Computed values

monoclinic Co2La2Sn [No. 15] by DFT (r2SCAN) => single-crystal elastic constant C44 32.6 GPa, single-crystal elastic constant C55 32.7 GPa, single-crystal elastic constant C66 30.1 GPa, single-crystal elastic constant C15 -4.8 GPa, single-crystal elastic constant C25 -1.3 GPa, single-crystal elastic constant C35 0.8 GPa